Relaxed structures from a DFT study of Se on N's site at the threading mixed (a+c) dislocation in AlN (P63mc)

They can include metastable forms and reference structures, such as a clean host or a free molecule. Learned potentials proposed many of the starting structures, and made any amorphous part.

The defect in the dipole's cell (Al336N335Se, charge +2, net moment 1 μB), relaxed in r2SCAN:
672
Lattice="18.421 -18.8895 1.8583 18.7425 18.8895 -2.6399 0 0 9.9566" pbc="T T T"
N 13.568 11.752 -1.669
N 22.903 11.658 -1.537
Al 27.479 7.243 -1.42
N 16.727 11.741 -1.429
N 19.848 11.696 -1.4
Al 25.937 9.861 -1.274
N 21.593 14.377 -1.253
N 18.539 14.416 -1.183
N 15.441 14.501 -1.194
Al 26.058 4.588 -1.056
Al 24.43 7.214 -1.087
Al 13.515 9.886 -1.146
Al 15.117 7.185 -0.996
Al 22.88 9.875 -0.995
Al 24.472 12.525 -1.013
Al 23.025 4.528 -0.852
Al 18.262 7.209 -0.879
Al 21.366 7.203 -0.911
Al 16.67 9.906 -0.917
Al 19.798 9.891 -0.875
N 20.425 17.104 -0.93
N 17.356 17.165 -0.877
Al 27.892 2.042 -0.769
Al 16.831 4.51 -0.802
Al 19.951 4.52 -0.776
Al 15.191 12.643 -0.85
Al 21.428 12.571 -0.8
Al 24.825 1.873 -0.692
Al 18.336 12.595 -0.747
Al 34.537 1.028 -0.58
Al 31.429 1.246 -0.604
Al 18.668 1.821 -0.59
Al 21.75 1.827 -0.619
Al 29.572 -0.472 -0.508
Al 17.082 15.346 -0.494
Al 20.132 15.292 -0.527
Al 26.584 -0.739 -0.425
N 31.857 4.673 -0.32
Al 18.959 18.026 -0.214
Al 9.448 0.454 -0.067
Al 33.409 3.72 -0.079
Al 28.305 -3.259 -0.035
N 7.099 4.415 -0.012
Al 6.568 0.784 0.068
Al 3.519 0.876 0.088
Al 13.172 -3.682 0.224
N 28.957 4.661 0.311
N 8.829 7.094 0.293
Al 5.436 3.54 0.398
N 10.396 9.9 0.433
N 10.373 4.269 0.473
N 27.425 7.26 0.459
Al 30.36 -6.359 0.623
N 8.723 -4.665 0.63
Al 8.623 3.428 0.604
N 25.892 9.888 0.61
Al 11.762 -6.371 0.699
Al 30.528 3.928 0.717
Al 7.186 6.2 0.697
N 11.962 7.111 0.65
N 7.175 -7.274 0.789
N 26.042 4.564 0.824
N 24.407 7.216 0.8
N 13.53 9.917 0.77
Al 29.002 6.422 0.872
N 15.129 7.184 0.917
N 22.85 9.893 0.896
N 24.415 12.567 0.874
Al 10.252 -9.017 0.967
Al 10.275 -3.869 0.992
N 13.675 4.41 0.959
N 23.035 4.512 1.04
Al 10.356 6.112 1.037
N 18.268 7.208 1.024
N 21.361 7.204 0.984
Al 27.466 9.017 1.032
N 16.669 9.922 0.991
N 19.782 9.906 1.024
N 32.735 -1.51 1.061
N 27.947 1.961 1.113
N 16.851 4.494 1.105
N 19.968 4.508 1.124
N 21.382 12.602 1.096
N 15.18 12.665 1.053
Al 8.747 -6.412 1.199
N 5.838 -4.574 1.175
N 24.862 1.832 1.208
Al 11.932 8.95 1.194
N 18.301 12.622 1.155
N 34.543 1.065 1.324
N 31.465 1.357 1.286
N 12.501 1.613 1.324
N 15.601 1.764 1.305
N 18.693 1.803 1.311
N 21.779 1.806 1.281
Al 25.974 6.354 1.299
Al 32.541 -3.289 1.362
N 29.568 -0.524 1.36
Al 27.606 3.753 1.379
Al 13.556 6.247 1.418
Al 24.409 8.989 1.37
Al 13.583 11.713 1.382
N 20.051 15.329 1.369
N 16.963 15.364 1.401
N 7.806 -1.966 1.504
N 20.501 -0.903 1.509
N 23.576 -0.891 1.484
N 26.635 -0.814 1.468
Al 12.159 3.435 1.537
Al 22.924 6.31 1.539
Al 15.093 8.995 1.477
N 4.749 -1.831 1.625
N 11.321 -1.329 1.629
N 14.346 -0.994 1.625
N 17.425 -0.916 1.553
Al 24.602 3.643 1.629
Al 16.719 6.304 1.601
Al 19.84 6.31 1.635
Al 18.234 9.004 1.599
Al 21.339 8.988 1.562
Al 16.729 11.707 1.649
Al 22.923 11.653 1.553
N 22.328 -14.384 1.72
N 19.213 -14.332 1.741
Al 7.399 -3.747 1.734
N 19.218 -3.611 1.732
N 22.301 -3.611 1.699
N 25.403 -3.582 1.736
Al 34.351 -0.741 1.716
Al 15.318 3.579 1.712
Al 21.54 3.615 1.742
Al 19.852 11.681 1.681
N 18.888 18.06 1.682
N 16.159 -3.633 1.848
N 28.512 -3.43 1.839
Al 31.322 -0.49 1.825
N 9.418 0.488 1.794
Al 18.446 3.612 1.769
N 33.381 3.792 1.791
Al 15.361 14.436 1.826
Al 21.578 14.357 1.832
N 16.15 -14.268 1.898
N 20.928 -11.684 1.87
N 24.075 -11.736 1.924
N 19.419 -8.992 1.946
N 22.537 -9.02 1.917
N 17.828 -6.309 1.944
N 20.92 -6.316 1.852
N 24.04 -6.32 1.878
Al 23.357 0.93 1.916
Al 26.467 1.025 1.862
Al 29.613 1.455 1.938
Al 18.506 14.388 1.888
Al 18.874 -17.961 1.99
N 17.829 -11.644 1.97
N 25.681 -9.031 2.034
N 27.19 -6.27 2.04
Al 4.426 -3.639 2.002
N 6.574 0.824 1.956
Al 14.124 0.833 2.003
N 3.532 0.903 1.985
Al 17.188 0.898 1.979
Al 20.268 0.911 1.957
N 16.331 -8.982 2.119
N 13.145 -3.758 2.09
Al 25.153 -1.745 2.149
Al 28.263 -1.577 2.148
Al 33.063 2.012 2.071
Al 20.402 17.081 2.146
Al 20.74 -15.287 2.231
N 14.758 -11.611 2.238
N 14.768 -6.342 2.171
Al 18.995 -1.8 2.189
Al 22.068 -1.792 2.154
Al 11.177 0.521 2.176
Al 17.334 17.135 2.196
Al 17.672 -15.238 2.318
Al 15.935 -1.824 2.27
Al 9.496 -1.493 2.338
Al 6.365 -1.012 2.292
N 5.458 3.576 2.304
Al 22.468 -12.615 2.425
N 13.259 -8.973 2.436
Al 17.718 -4.507 2.435
Al 20.776 -4.506 2.351
Al 23.868 -4.497 2.356
Al 27.013 -4.421 2.442
Al 12.897 -1.969 2.388
Al 3.278 -0.916 2.366
Al 19.37 -12.573 2.455
Al 20.968 -9.902 2.502
Al 24.085 -9.936 2.541
Al 19.385 -7.2 2.507
Al 22.477 -7.215 2.469
N 30.416 -6.177 2.525
N 8.646 3.445 2.499
N 30.397 3.693 2.481
Al 16.312 -12.529 2.642
Al 17.889 -9.877 2.61
Al 25.604 -7.206 2.561
N 11.709 -6.34 2.577
Al 14.708 -4.553 2.64
N 7.214 6.22 2.605
N 11.717 -11.596 2.654
Al 27.221 -9.968 2.732
Al 16.331 -7.204 2.679
Al 8.206 1.596 2.658
Al 5.129 1.747 2.673
Al 2.056 1.812 2.689
N 10.199 -8.993 2.847
Al 28.73 -7.166 2.838
N 10.144 -3.652 2.763
Al 31.95 4.606 2.8
N 28.95 6.368 2.751
Al 14.83 -9.853 2.869
N 27.419 8.985 2.915
Al 13.287 -12.475 3.026
Al 13.288 -7.207 2.999
N 10.411 6.122 2.96
N 8.688 -6.356 3.077
Al 11.701 -4.552 3.094
Al 7.1 4.371 3.052
N 11.964 8.954 3.113
Al 30.567 -4.405 3.219
N 32.224 -3.463 3.179
N 27.515 3.669 3.246
N 25.924 6.315 3.185
Al 11.782 -9.849 3.254
N 13.582 6.242 3.328
N 24.371 8.97 3.258
N 13.573 11.748 3.285
Al 10.261 -7.245 3.443
N 12.137 3.451 3.428
Al 29.069 4.633 3.423
N 22.885 6.285 3.433
Al 8.79 7.064 3.355
N 15.103 9.009 3.388
N 22.903 11.658 3.441
N 24.544 3.599 3.519
N 16.712 6.299 3.506
N 19.814 6.297 3.534
N 18.225 9.014 3.502
N 21.317 8.984 3.457
Al 10.333 9.841 3.507
N 7.29 -3.658 3.598
N 34.264 -0.757 3.6
N 15.296 3.563 3.618
N 21.496 3.584 3.64
Al 10.406 4.283 3.555
Al 27.477 7.245 3.559
N 16.72 11.747 3.558
N 19.846 11.696 3.579
Al 8.843 -4.622 3.75
N 31.301 -0.561 3.698
N 18.413 3.59 3.672
Al 11.941 7.104 3.711
Al 25.936 9.861 3.704
N 21.592 14.377 3.724
N 15.396 14.509 3.739
N 23.316 0.889 3.816
N 26.426 0.969 3.763
N 29.555 1.325 3.827
Al 13.508 9.895 3.846
N 18.535 14.413 3.787
N 18.881 -17.938 3.89
Al 7.223 -7.253 3.888
N 4.343 -3.591 3.892
N 14.097 0.8 3.897
N 17.154 0.866 3.878
N 20.229 0.877 3.858
Al 26.057 4.587 3.922
Al 24.429 7.214 3.892
N 28.222 -1.663 4.043
N 33.037 2.045 3.951
Al 13.65 4.446 4.021
Al 15.114 7.186 3.985
Al 22.88 9.874 3.983
Al 24.471 12.526 3.965
N 20.421 17.104 4.046
N 20.753 -15.262 4.133
N 18.957 -1.834 4.087
N 22.035 -1.827 4.053
N 25.126 -1.788 4.05
Al 32.671 -1.626 4.101
N 11.155 0.554 4.05
Al 23.026 4.526 4.126
Al 18.261 7.21 4.099
Al 21.366 7.203 4.068
Al 16.667 9.909 4.062
Al 19.798 9.891 4.103
Al 15.171 12.648 4.124
N 17.346 17.164 4.1
N 17.673 -15.211 4.212
N 20.746 -4.531 4.249
N 15.895 -1.864 4.165
N 9.435 -1.38 4.238
N 6.3 -0.955 4.194
Al 27.897 2.038 4.21
Al 16.831 4.51 4.177
Al 19.951 4.52 4.203
Al 18.334 12.594 4.232
Al 21.427 12.571 4.178
N 22.479 -12.593 4.327
Al 5.852 -4.595 4.275
N 17.676 -4.537 4.328
N 23.848 -4.524 4.258
N 12.877 -2.024 4.266
N 3.21 -0.87 4.264
Al 24.829 1.866 4.286
N 19.366 -12.556 4.35
N 20.963 -9.895 4.4
N 24.097 -9.929 4.447
N 19.36 -7.211 4.403
N 22.469 -7.223 4.372
N 26.98 -4.463 4.35
Al 34.52 1.008 4.39
Al 31.424 1.231 4.366
Al 12.502 1.675 4.396
Al 15.584 1.792 4.381
Al 18.669 1.821 4.388
Al 21.752 1.826 4.359
Al 20.134 15.291 4.448
N 16.292 -12.509 4.528
N 17.866 -9.872 4.502
N 25.616 -7.218 4.474
N 14.645 -4.59 4.523
Al 26.601 -0.768 4.547
Al 29.568 -0.484 4.485
N 8.152 1.666 4.548
Al 17.097 15.346 4.482
Al 17.41 -17.013 4.617
N 27.244 -9.981 4.646
N 16.287 -7.219 4.567
Al 7.752 -2.041 4.605
Al 17.405 -0.892 4.632
Al 20.475 -0.883 4.588
Al 23.544 -0.864 4.563
N 5.083 1.796 4.57
N 2.003 1.851 4.586
N 28.745 -7.224 4.729
Al 4.72 -1.862 4.704
Al 11.293 -1.21 4.725
Al 14.332 -0.953 4.702
N 31.873 4.685 4.661
Al 19.252 -14.361 4.825
Al 22.35 -14.413 4.795
N 14.789 -9.864 4.754
Al 19.198 -3.594 4.812
Al 22.266 -3.592 4.774
Al 25.345 -3.552 4.8
Al 18.959 18.027 4.765
N 13.237 -12.507 4.903
Al 20.94 -11.697 4.949
N 13.23 -7.237 4.882
Al 20.903 -6.304 4.93
Al 16.156 -3.607 4.935
Al 28.393 -3.388 4.889
Al 9.447 0.454 4.911
Al 33.412 3.713 4.9
Al 16.212 -14.299 4.99
Al 24.064 -11.753 4.994
Al 19.426 -8.989 5.028
Al 22.523 -9.02 4.992
Al 17.83 -6.296 5.028
Al 24.003 -6.308 4.951
N 11.615 -4.633 4.96
N 30.101 -4.458 5.029
Al 6.566 0.784 5.046
N 7.098 4.415 4.967
Al 17.863 -11.655 5.058
N 11.734 -9.877 5.135
Al 25.646 -9.041 5.1
Al 27.125 -6.263 5.103
Al 3.516 0.876 5.066
Al 16.358 -8.978 5.208
Al 13.172 -3.682 5.202
Al 14.813 -11.628 5.331
N 10.201 -7.278 5.321
Al 14.789 -6.321 5.266
N 28.953 4.673 5.284
N 8.827 7.094 5.272
Al 30.304 -6.392 5.399
Al 5.435 3.54 5.376
N 27.424 7.264 5.438
N 10.379 9.897 5.424
Al 13.303 -8.982 5.532
N 10.373 4.271 5.452
N 8.723 -4.665 5.608
Al 8.623 3.429 5.583
N 11.962 7.117 5.628
N 25.892 9.889 5.588
Al 11.762 -6.37 5.677
Al 30.53 3.952 5.673
Al 7.185 6.2 5.677
Al 11.778 -11.618 5.753
N 7.174 -7.273 5.768
N 26.041 4.567 5.802
N 24.406 7.217 5.778
N 13.512 9.963 5.759
Al 10.251 -9.016 5.945
N 13.675 4.414 5.938
Al 29.002 6.429 5.851
N 15.123 7.196 5.896
N 22.849 9.893 5.874
N 24.415 12.567 5.852
Al 10.275 -3.869 5.97
N 32.701 -1.521 6.001
N 23.033 4.514 6.018
Al 10.356 6.114 6.015
N 18.266 7.211 6.002
N 21.36 7.204 5.962
Al 27.465 9.019 6.011
N 16.665 9.928 5.967
N 19.781 9.906 6.002
N 15.16 12.698 6.035
N 27.955 1.968 6.093
N 16.849 4.497 6.084
N 19.966 4.509 6.102
N 18.3 12.624 6.135
N 21.382 12.601 6.075
Al 8.746 -6.411 6.177
N 5.837 -4.574 6.154
N 24.858 1.839 6.183
Al 11.929 8.959 6.171
N 29.562 -0.542 6.35
N 34.539 1.063 6.29
N 31.47 1.342 6.26
N 12.501 1.614 6.302
N 15.601 1.765 6.283
N 18.691 1.804 6.289
N 21.776 1.809 6.259
Al 25.973 6.357 6.277
Al 24.409 8.99 6.348
N 20.071 15.33 6.345
Al 32.658 -3.26 6.446
N 26.609 -0.796 6.434
Al 27.607 3.761 6.354
Al 13.555 6.251 6.396
Al 13.51 11.798 6.354
N 17.026 15.37 6.376
N 17.352 -16.986 6.511
N 7.805 -1.966 6.482
N 17.423 -0.915 6.531
N 20.497 -0.901 6.487
N 23.565 -0.885 6.46
Al 12.159 3.437 6.515
Al 22.923 6.311 6.518
Al 15.083 9.015 6.451
Al 21.338 8.989 6.54
Al 22.923 11.653 6.531
N 4.747 -1.831 6.602
N 11.321 -1.329 6.607
N 14.345 -0.993 6.603
Al 24.6 3.648 6.606
Al 16.715 6.31 6.578
Al 19.838 6.311 6.613
Al 18.231 9.007 6.577
Al 16.716 11.711 6.619
N 22.327 -14.384 6.698
N 19.211 -14.334 6.719
Al 7.399 -3.747 6.712
N 19.214 -3.61 6.71
N 22.288 -3.608 6.676
N 25.365 -3.571 6.707
Al 34.345 -0.737 6.686
Al 15.317 3.58 6.691
Al 18.444 3.614 6.747
Al 21.539 3.617 6.72
Al 19.851 11.679 6.659
N 18.905 18.065 6.659
N 20.927 -11.685 6.848
N 20.918 -6.315 6.831
N 16.158 -3.633 6.826
N 28.369 -3.389 6.796
Al 31.31 -0.49 6.817
N 9.418 0.489 6.772
Al 26.463 1.039 6.832
N 33.382 3.785 6.769
Al 21.589 14.356 6.812
N 16.151 -14.27 6.876
N 24.075 -11.736 6.903
N 17.829 -11.645 6.949
N 19.418 -8.992 6.925
N 22.536 -9.02 6.896
N 17.828 -6.309 6.923
N 24.035 -6.317 6.859
Al 29.866 -4.42 6.932
N 6.574 0.825 6.934
Al 20.266 0.912 6.935
Al 23.354 0.934 6.892
Al 29.639 1.521 6.933
Al 15.457 14.443 6.865
Al 18.539 14.386 6.875
Al 18.867 -17.965 6.967
N 25.679 -9.029 7.012
N 27.178 -6.246 7.019
Al 4.426 -3.639 6.979
Al 14.124 0.834 6.981
N 3.531 0.903 6.963
Al 17.187 0.899 6.957
Al 33.064 2.005 7.049
N 16.333 -8.981 7.097
N 14.768 -6.342 7.149
N 13.145 -3.757 7.068
Al 22.061 -1.79 7.131
Al 25.135 -1.734 7.124
Al 28.209 -1.536 7.112
Al 20.413 17.081 7.125
Al 20.739 -15.288 7.209
N 14.762 -11.607 7.216
Al 15.934 -1.824 7.248
Al 18.992 -1.799 7.167
Al 11.177 0.522 7.154
Al 17.356 17.147 7.176
Al 17.67 -15.243 7.295
N 30.309 -6.194 7.309
Al 20.769 -4.506 7.329
Al 23.845 -4.494 7.331
Al 9.496 -1.493 7.316
Al 6.365 -1.012 7.27
Al 3.278 -0.916 7.344
N 5.458 3.578 7.283
Al 19.369 -12.575 7.433
Al 22.467 -12.616 7.403
N 13.26 -8.972 7.415
Al 22.475 -7.216 7.448
Al 17.716 -4.507 7.414
Al 26.911 -4.409 7.437
Al 12.897 -1.969 7.366
N 30.392 3.67 7.433
Al 20.968 -9.903 7.48
Al 24.084 -9.935 7.519
Al 19.384 -7.201 7.486
Al 25.601 -7.205 7.54
N 8.646 3.446 7.477
Al 16.313 -12.53 7.62
N 11.719 -11.593 7.633
Al 17.889 -9.877 7.589
N 11.71 -6.34 7.555
Al 14.707 -4.553 7.619
Al 8.205 1.597 7.636
N 7.217 6.225 7.585
Al 27.215 -9.97 7.716
Al 16.331 -7.203 7.657
N 10.145 -3.652 7.741
Al 5.128 1.748 7.651
Al 2.055 1.812 7.667
N 28.953 6.361 7.73
Al 14.832 -9.851 7.847
N 10.2 -8.992 7.825
Al 28.735 -7.164 7.805
Al 31.946 4.591 7.774
N 10.412 6.124 7.937
N 27.421 8.984 7.893
Al 13.293 -12.468 8.005
Al 13.289 -7.206 7.977
Al 7.101 4.373 8.031
N 8.688 -6.356 8.055
Al 11.701 -4.551 8.072
N 11.969 8.953 8.087
Al 11.783 -9.847 8.232
N 32.528 -3.269 8.244
N 27.516 3.673 8.222
N 25.925 6.316 8.163
N 24.371 8.97 8.236
N 13.583 6.243 8.307
Al 8.795 7.071 8.334
Al 10.261 -7.244 8.421
N 12.136 3.452 8.406
Al 29.075 4.625 8.405
N 22.885 6.286 8.411
N 15.11 9.007 8.36
N 21.317 8.984 8.435
N 24.542 3.603 8.497
Al 10.406 4.284 8.533
N 16.714 6.298 8.483
N 19.815 6.297 8.512
N 18.227 9.012 8.48
Al 10.355 9.863 8.481
N 7.293 -3.658 8.576
N 34.307 -0.713 8.572
N 15.296 3.563 8.597
N 18.413 3.59 8.65
N 21.495 3.585 8.618
Al 8.845 -4.622 8.728
N 31.321 -0.539 8.689
N 26.416 0.986 8.736
Al 11.941 7.104 8.689
N 20.228 0.878 8.836
N 23.313 0.892 8.794
N 29.561 1.346 8.813
N 18.879 -17.938 8.867
Al 7.224 -7.253 8.867
N 4.35 -3.591 8.869
N 14.097 0.8 8.875
N 17.154 0.866 8.856
N 33.044 2.051 8.933
N 22.034 -1.827 9.032
N 25.122 -1.78 9.029
N 28.185 -1.599 9.001
N 11.156 0.554 9.028
Al 13.65 4.446 8.999
N 20.753 -15.262 9.111
N 15.894 -1.864 9.143
N 18.956 -1.834 9.066
Al 32.733 -1.546 9.119
N 17.672 -15.212 9.189
N 20.747 -4.531 9.228
N 23.849 -4.521 9.237
N 12.877 -2.025 9.244
N 9.436 -1.38 9.216
N 6.303 -0.954 9.171
N 3.217 -0.869 9.242
N 19.366 -12.556 9.328
N 22.481 -12.591 9.305
Al 5.856 -4.595 9.254
N 17.676 -4.537 9.307
N 26.988 -4.432 9.339
N 20.965 -9.894 9.379
N 24.103 -9.923 9.426
N 19.362 -7.211 9.381
N 22.475 -7.222 9.351
Al 12.502 1.676 9.374
Al 15.584 1.792 9.359
N 16.291 -12.511 9.506
N 17.866 -9.873 9.48
N 16.287 -7.22 9.545
N 25.639 -7.205 9.452
N 14.645 -4.59 9.502
Al 23.54 -0.861 9.544
N 8.153 1.667 9.526
N 5.086 1.797 9.548
Al 17.408 -17.014 9.593
N 27.255 -9.963 9.63
Al 7.754 -2.041 9.583
Al 17.405 -0.892 9.61
Al 20.474 -0.883 9.567
N 2.008 1.853 9.564
N 14.788 -9.868 9.733
N 28.821 -7.151 9.737
Al 4.725 -1.862 9.682
Al 11.293 -1.21 9.704
Al 14.332 -0.953 9.68
Al 19.252 -14.361 9.802
Al 22.35 -14.412 9.773
Se 30.627 -4.038 9.755
Al 19.198 -3.594 9.791
Al 22.265 -3.591 9.755
Al 25.332 -3.541 9.795
N 13.235 -12.516 9.883
Al 20.94 -11.696 9.927
N 13.23 -7.238 9.86
Al 20.906 -6.304 9.909
Al 24.012 -6.306 9.93
N 11.615 -4.634 9.939
Al 16.156 -3.608 9.913
Al 16.211 -14.302 9.968
Al 17.862 -11.655 10.036
Al 24.066 -11.75 9.972
Al 19.426 -8.99 10.007
Al 22.525 -9.019 9.971
Al 17.83 -6.297 10.007
N 11.734 -9.879 10.113
Al 25.653 -9.033 10.082
Al 27.152 -6.243 10.093
Al 16.357 -8.98 10.187
Al 14.789 -6.321 10.244
Al 14.811 -11.633 10.311
N 10.201 -7.279 10.299
Al 13.303 -8.983 10.51
Al 11.779 -11.621 10.732
N 17.363 -16.976 11.489
